Simulation summary

AlPdRhTi (space group I-4m2) | r²SCAN | shear modulus G: 71.8 GPa | Young's modulus (Y): 192 GPa | transverse contraction ratio: 0.34 | calculated density: 8.18 g/cm³ | K: 194 GPa | A^U: 1.3
SmNi4Sn2 (space group I4/mcm) | r²SCAN | shear modulus G: 34.2 GPa | Young's modulus (Y): 94.7 GPa | transverse contraction ratio: 0.38 | calculated density: 9.10 g/cm³ | K: 136 GPa | A^U: 4.1
SnCoCuS4 (space group Imma) | r²SCAN | shear modulus G: 51.6 GPa | Young's modulus (Y): 131 GPa | transverse contraction ratio: 0.27 | calculated density: 4.92 g/cm³ | K: 95.8 GPa | A^U: 0.25
antimony (Sb) (space group Imm2) | r²SCAN+rVV10 | shear modulus G: 11.8 GPa | Young's modulus (Y): 30.5 GPa | transverse contraction ratio: 0.29 | calculated density: 5.98 g/cm³ | K: 23.3 GPa | A^U: 1.4; vs observed: Sb (R-3m): Young's modulus 77.911 GPa (polycrystal), bulk modulus 40.4 GPa (piston-cylinder compression); Sb (hexagonal, R-3m): density 6.684 g/cm³ (298 K); Sb (rhombohedral, R-3m): Poisson's ratio 0.33 (polycrystal, derived from measured elastic moduli); Sb (trigonal, R-3m): shear modulus 20 GPa
Rh5Ca2B4 (space group Fmmm) | r²SCAN | shear modulus G: 88.5 GPa | Young's modulus (Y): 226 GPa | transverse contraction ratio: 0.28 | calculated density: 7.08 g/cm³ | K: 169 GPa | A^U: 0.27
NiTa2P (space group Amm2) | r²SCAN | shear modulus G: 114 GPa | Young's modulus (Y): 297 GPa | transverse contraction ratio: 0.30 | calculated density: 13.2 g/cm³ | K: 246 GPa | A^U: 0.39
C10H10O2S2 (space group C2/c) | r²SCAN+rVV10 | shear modulus G: 5.8 GPa | Young's modulus (Y): 15.3 GPa | transverse contraction ratio: 0.31 | calculated density: 1.55 g/cm³ | K: 11.7 GPa | A^U: 5.6
Y2AsP (space group R-3m) | r²SCAN | shear modulus G: 60.5 GPa | Young's modulus (Y): 147 GPa | transverse contraction ratio: 0.21 | calculated density: 4.95 g/cm³ | K: 85.6 GPa | A^U: 0.38
Mn3Na2O7 (space group P-1) | r²SCAN+U | shear modulus G: 33.6 GPa | Young's modulus (Y): 89.9 GPa | transverse contraction ratio: 0.34 | calculated density: 3.91 g/cm³ | K: 82.4 GPa | A^U: 21
SrMn2S4 (space group Fdd2) | r²SCAN | shear modulus G: 20.7 GPa | Young's modulus (Y): 54.6 GPa | transverse contraction ratio: 0.32 | calculated density: 3.51 g/cm³ | K: 49.7 GPa | A^U: 0.40
Co2Fe3 (space group P4/mmm) | r²SCAN | shear modulus G: 107 GPa | Young's modulus (Y): 271 GPa | transverse contraction ratio: 0.27 | calculated density: 8.26 g/cm³ | K: 196 GPa | A^U: 0.45
BaLaAgSe3 (space group Cmcm) | r²SCAN+rVV10 | shear modulus G: 19.9 GPa | Young's modulus (Y): 52.2 GPa | transverse contraction ratio: 0.31 | calculated density: 6.01 g/cm³ | K: 45.0 GPa | A^U: 2.4